Calculated properties

silicon doped with 4×10¹³ cm⁻³ of aluminum at a strain of +0.3%
functional: VASP (PBEsol)
remark: the next with an even envelope
splitting to the next level: 20.1 meV

InP at strain ε = +0.6% (Si content 4×10¹³ cm⁻³)
functional: VASP (r2SCAN)
remark: the next with an even envelope
splitting to the next level: 29.4 meV